## cubic Sr3PbO4 (No. 221)
B1WC results
remark: doubtful: it includes the strain energy of another functional's geometry
SrO–PbO mixing energy (Fm-3m endmembers as reference): -40.90 meV atom⁻¹